Calculated properties

Q: What does DFT (r2SCAN) give for La2Ni7Al12 (P-6)?
A: The electron occupation of the 5d subshell per lanthanum atom is 2.4, the La 5d-band center vs. EF (occupied states) is -2.52 eV, the electron occupation of the 4f subshell per lanthanum atom is 0.2, the La 4f-band center vs. EF (occupied states) is -1.76 eV, the electron occupation of the 3d subshell per nickel atom is 8.9 and the Ni 3d-band center vs. EF (occupied states) is -2.21 eV.

Task: estimate the r2SCAN+U result for BiMn2O2(AsO4) (Pnma).
Answer: electron occupation of the 6s subshell per bismuth atom 1.7, barycentre of the filled part of the Bi 6s band referenced to the valence band edge Ev -9.34 eV, electron occupation of the 6p subshell per bismuth atom 1.4, barycentre of the filled part of the Bi 6p band referenced to the valence band edge Ev -4.34 eV, electron occupation of the 3d subshell per manganese atom 5.2 and barycentre of the filled part of the Mn 3d band referenced to the valence band edge Ev -2.68 eV

Task: estimate the DFT (r2SCAN) result for indium monosulfide (R3m).
Answer: electron occupation of the 5s subshell per indium atom 1.3, barycentre of the filled part of the In 5s band referenced to the valence band edge Ev -4.20 eV, electron occupation of the 5p subshell per indium atom 1.3, electron occupation of the 3p subshell per sulfur atom 4.6 and barycentre of the filled part of the S 3p band referenced to the valence band edge Ev -2.94 eV

Task: estimate the r2SCAN+U result for Sr2Ca2Bi2Cu3O10 (I4/mmm).
Answer: electron occupation of the 2p subshell per oxygen atom 5.2 and O 2p-band center vs. EF (occupied states) -3.13 eV

Q: What does r2SCAN+rVV10 give for PaAsS4 (C2)?
A: The electron occupation of the 3p subshell per sulfur atom is 4.3 and the barycentre of the filled part of the S 3p band referenced to the valence band edge Ev is -2.17 eV.

Task: estimate the DFT (r2SCAN) result for thallium hexafluoroarsenate (R-3).
Answer: electron occupation of the 6s subshell per thallium atom 2.0, barycentre of the filled part of the Tl 6s band referenced to the valence band edge Ev -0.72 eV, electron occupation of the 6p subshell per thallium atom 0.3, barycentre of the filled part of the Tl 6p band referenced to the valence band edge Ev -3.27 eV, electron occupation of the 4s subshell per arsenic atom 0.6 and barycentre of the filled part of the As 4s band referenced to the valence band edge Ev -9.46 eV

Q: What does r2SCAN+rVV10 give for Cs3AcPu2Te6 (C2/m)?
A: The electron occupation of the 5p subshell per cesium atom is 6.0, the barycentre of the filled part of the Cs 5p band referenced to the valence band edge Ev is -8.66 eV, the electron occupation of the 6d subshell per actinium atom is 1.8, the electron occupation of the 5f subshell per actinium atom is 0.4, the barycentre of the filled part of the Ac 5f band referenced to the valence band edge Ev is -2.45 eV and the electron occupation of the 6d subshell per plutonium atom is 2.0.

Task: estimate the DFT (r2SCAN) result for Cr5Rh6Ga (Immm).
Answer: electron occupation of the 3d subshell per chromium atom 4.9, Cr 3d-band center vs. EF (occupied states) -1.97 eV, electron occupation of the 4d subshell per rhodium atom 8.3, Rh 4d-band center vs. EF (occupied states) -2.79 eV, electron occupation of the 4s subshell per gallium atom 1.2 and Ga 4s-band center vs. EF (occupied states) -7.12 eV

Task: estimate the r2SCAN+rVV10 result for Nb3SI4Br3 (P3m1).
Answer: electron occupation of the 4d subshell per niobium atom 4.1, barycentre of the filled part of the Nb 4d band referenced to the valence band edge Ev -2.33 eV, electron occupation of the 3p subshell per sulfur atom 4.3, barycentre of the filled part of the S 3p band referenced to the valence band edge Ev -3.17 eV, electron occupation of the 5p subshell per iodine atom 5.2 and barycentre of the filled part of the I 5p band referenced to the valence band edge Ev -2.48 eV

Task: estimate the r2SCAN+rVV10 result for ordered Rb1.5K0.5AgAs (Pm).
Answer: electron occupation of the 4s subshell per arsenic atom 1.8, barycentre of the filled part of the As 4s band referenced to the valence band edge Ev -9.45 eV, electron occupation of the 4p subshell per arsenic atom 4.6 and barycentre of the filled part of the As 4p band referenced to the valence band edge Ev -0.96 eV

Q: What does r2SCAN+U give for Y2TiVO6 (P2_1/c)?
A: The electron occupation of the 4d subshell per yttrium atom is 1.2, the barycentre of the filled part of the Y 4d band referenced to the valence band edge Ev is -5.48 eV, the electron occupation of the 3d subshell per titanium atom is 1.9, the barycentre of the filled part of the Ti 3d band referenced to the valence band edge Ev is -5.77 eV, the electron occupation of the 3d subshell per vanadium atom is 3.4 and the barycentre of the filled part of the V 3d band referenced to the valence band edge Ev is -1.39 eV.

Q: What does r2SCAN+U give for Mn2Si4O11 (P-1)?
A: The electron occupation of the 3d subshell per manganese atom is 4.9, the barycentre of the filled part of the Mn 3d band referenced to the valence band edge Ev is -3.20 eV, the electron occupation of the 3p subshell per silicon atom is 0.9, the barycentre of the filled part of the Si 3p band referenced to the valence band edge Ev is -4.85 eV, the electron occupation of the 2p subshell per oxygen atom is 5.1 and the barycentre of the filled part of the O 2p band referenced to the valence band edge Ev is -3.08 eV.

Q: What does DFT (r2SCAN) give for BaSrYBiO6 (P222)?
A: The electron occupation of the 5p subshell per barium atom is 5.9, the barycentre of the filled part of the Ba 5p band referenced to the valence band edge Ev is -10.50 eV, the electron occupation of the 4d subshell per yttrium atom is 1.3, the barycentre of the filled part of the Y 4d band referenced to the valence band edge Ev is -2.09 eV, the electron occupation of the 6s subshell per bismuth atom is 0.9 and the barycentre of the filled part of the Bi 6s band referenced to the valence band edge Ev is -8.14 eV.

Q: What does DFT (r2SCAN) give for NbFe3 (R-3m)?
A: The electron occupation of the 4d subshell per niobium atom is 4.3, the Nb 4d-band center vs. EF (occupied states) is -2.64 eV, the electron occupation of the 3d subshell per iron atom is 6.8 and the Fe 3d-band center vs. EF (occupied states) is -2.69 eV.

Q: What does DFT (r2SCAN) give for Sr2Pd4ZnAs3 (P-4m2)?
A: The electron occupation of the 4p subshell per arsenic atom is 4.0 and the As 4p-band center vs. EF (occupied states) is -3.56 eV.

Task: estimate the DFT (r2SCAN) result for Hf2Rh2Sn (P4/mbm).
Answer: electron occupation of the 5d subshell per hafnium atom 2.9, Hf 5d-band center vs. EF (occupied states) -2.86 eV, electron occupation of the 4d subshell per rhodium atom 8.3, Rh 4d-band center vs. EF (occupied states) -2.99 eV, electron occupation of the 5s subshell per tin atom 1.3 and Sn 5s-band center vs. EF (occupied states) -7.97 eV

Task: estimate the DFT (r2SCAN) result for Ca3AgZn (P2_1/m).
Answer: electron occupation of the 4d subshell per silver atom 9.9, Ag 4d-band center vs. EF (occupied states) -5.03 eV, electron occupation of the 3d subshell per zinc atom 10 and Zn 3d-band center vs. EF (occupied states) -7.41 eV

Task: estimate the DFT (r2SCAN) result for Ac2CdRuO6 (P21/c).
Answer: electron occupation of the 4d subshell per cadmium atom 9.9, barycentre of the filled part of the Cd 4d band referenced to the valence band edge Ev -8.55 eV, electron occupation of the 6d subshell per actinium atom 1.1, barycentre of the filled part of the Ac 6d band referenced to the valence band edge Ev -4.46 eV, electron occupation of the 5f subshell per actinium atom 0.4 and barycentre of the filled part of the Ac 5f band referenced to the valence band edge Ev -4.00 eV

Q: What does r2SCAN+rVV10 give for Ta4S9Br8 (I4mm)?
A: The electron occupation of the 5d subshell per tantalum atom is 3.7, the electron occupation of the 3p subshell per sulfur atom is 4.2, the electron occupation of the 4p subshell per bromine atom is 5.3 and the barycentre of the filled part of the Br 4p band referenced to the valence band edge Ev is -2.33 eV.

Q: What does DFT (r2SCAN) give for Y3Ru2Sn3 (C2/m)?
A: The electron occupation of the 4d subshell per yttrium atom is 2.0, the Y 4d-band center vs. EF (occupied states) is -2.32 eV, the electron occupation of the 4d subshell per ruthenium atom is 7.6, the Ru 4d-band center vs. EF (occupied states) is -2.05 eV, the electron occupation of the 5s subshell per tin atom is 1.4 and the Sn 5s-band center vs. EF (occupied states) is -7.68 eV.

Q: What does DFT (r2SCAN) give for Hf2ZrBi (P4/mmm)?
A: The electron occupation of the 6p subshell per bismuth atom is 3.6 and the Bi 6p-band center vs. EF (occupied states) is -3.53 eV.

Task: estimate the r2SCAN+U result for CuCd(SeO3)2 (P2_1/c).
Answer: electron occupation of the 2p subshell per oxygen atom 5.0 and barycentre of the filled part of the O 2p band referenced to the valence band edge Ev -2.82 eV

Task: estimate the DFT (r2SCAN) result for Sc4PtAu3 (Pmm2).
Answer: electron occupation of the 3d subshell per scandium atom 1.8, Sc 3d-band center vs. EF (occupied states) -2.27 eV, electron occupation of the 5d subshell per platinum atom 9.0, Pt 5d-band center vs. EF (occupied states) -3.55 eV, electron occupation of the 5d subshell per gold atom 9.6 and Au 5d-band center vs. EF (occupied states) -5.34 eV

Q: What does DFT (r2SCAN) give for Mg4Pt5Sn6 (R3m)?
A: The electron occupation of the 5d subshell per platinum atom is 9.2, the Pt 5d-band center vs. EF (occupied states) is -3.65 eV, the electron occupation of the 5s subshell per tin atom is 1.6, the Sn 5s-band center vs. EF (occupied states) is -7.58 eV, the electron occupation of the 5p subshell per tin atom is 2.9 and the Sn 5p-band center vs. EF (occupied states) is -3.32 eV.